We ran r²SCAN+rVV10 on Ba2YTaS6 in Fm-3m and found that its nearest neighbours (Ta–S) is 2.41 Å, its nearest neighbours (Y–S) is 2.62 Å and its nearest neighbours (Ba–S) is 3.56 Å.

We ran r²SCAN+rVV10 on Cs2CdI3Cl in Immm and found that its formation energy is -1.5 eV per atom.

We ran r²SCAN+rVV10 on the lead mercury chloride Pb2HgCl4 in C2/m and found that its electron density of states mass is 0.35 m_e, its effective density of conduction states at 300 K is 5.3e+18 per cm³, its distance to the next conduction band is 2.09 eV, its hole mass is 0.55 m_e, its hole density of states mass is 1.4 m_e and its effective density of valence states at 300 K is 4e+19 per cm³.

We ran r²SCAN+rVV10 on the lithium actinium plutonium telluride LiAcPuTe3 in P21/m and found that its magnetic moment is 0.0 μB per atom.

We ran r2SCAN on the Pt-Ag-Au-Sn compound PtAgAu2Sn6 in P21/c and found that its volume is 24 Å³ per atom.

When Pb2TeBr2 in P-3m1 is calculated with r²SCAN shifted to the HSE06 gap + SOC, the calculated onset above band gap is 0.02 eV, the onset of direct absorption at 10 per μm is 2.23 eV, the direct absorption at 589 nm is 8.8 per μm and the efficiency of an ideal solar cell 0.5 μm thick by direct absorption is 31.5 %.

We ran r²SCAN+U+rVV10 on CoPt(NH3)4(C2O4)2·4H2O in I222 and found that its mean Bader charge (N) is -1.12 e, its mean Bader charge (H) is 0.53 e, its mean Bader charge (Co) is 1.47 e, its mean Bader charge (Pt) is 0.71 e, its mean Bader charge (C) is 1.74 e and its mean Bader charge (O) is -1.28 e.

When SrSiF6 in R-3m is calculated with r²SCAN shifted to the HSE06 gap, the refractive index at long wavelengths is 1.44, the electronic permittivity is 2.08, the refractive index at 589 nm is 1.45, the birefringence at long wavelengths is 0.017, the birefringence at 589 nm is 0.017 and the Abbe number is 140.